Q: What does HSE06 ΔSCF on r2SCAN+rVV10 geometries give for a surface Ga atom (bonded to 3 O, and to C of the adsorbate; 2.4 Å below the adsorbate-free surface's top heavy atom) beside reacted GaEt3 (split into C4H10Ga (on O) and C2H5 (on Ga)) on bare amorphous InGaZnO4 (coverage 0.86 per nm²) (remark: its lab check passed, but had no case like this; one small patch, and a learned potential made the glass; its calibration, in a metal, may not carry over; other products may be lower)?
A: The EB(Ga 2p3/2) (adsorbate-free surface E_vac = 0, calibrated to one experimental line) is 1122.83 eV.

Task: estimate the RPBE ΔSCF on r2SCAN+rVV10 geometries result for a Ga atom (in CH3Ga; bonded to C, and to 4 W of the surface) of reacted GaMe3 (split into CH3Ga (on W) and 2 × CH3 (on W)) on pristine W(110) (coverage 0.88 per nm²) (remark: its lab check passed, but had no case like this; its calibration, in a metal, may not carry over; other products may be lower).
Answer: Ga 2p3/2 core-level binding energy (CLBE, Fermi-level reference, aligned to one measured peak) 1115.81 eV

Q: What does HSE06 ΔSCF on r2SCAN+rVV10 geometries give for a Ga atom (in C2H6GaO; bonded to O and C, and to 2 O of the surface) of the adsorbed product of the step O-GaEt2* + H2O → O-GaEt(OH)* + C2H6 (earlier: GaEt3 binds at O-H and loses Et as C2H6) on (101)-oriented α-cristobalite SiO₂ with a single-silanol surface concentration of 4.9 × 10¹⁴ cm⁻² (coverage 0.61 per nm²) (remark: its lab check passed, but had no case like this; its calibration, in a metal, may not carry over; the product may have lower forms)?
A: The EB(Ga 2p3/2) (adsorbate-free surface E_vac = 0, calibrated to one experimental line) is 1123.59 eV.

Task: estimate the HSE06 ΔSCF on r2SCAN+rVV10 geometries result for a surface Ga atom (bonded to 3 N, and to Cl of the adsorbate; level with the adsorbate-free surface's top heavy atom) beside reacted SiH2Cl2 (split into ClH2Si (on Ga and N) and Cl (on Ga)) on GaN(101̄0) (clean surface) (coverage 1.01 per nm²) (remark: its lab check passed, but had no case like this; its calibration, in a metal, may not carry over; other products may be lower).
Answer: EB(Ga 2p3/2) (adsorbate-free surface E_vac = 0, calibrated to one experimental line) 1122.46 eV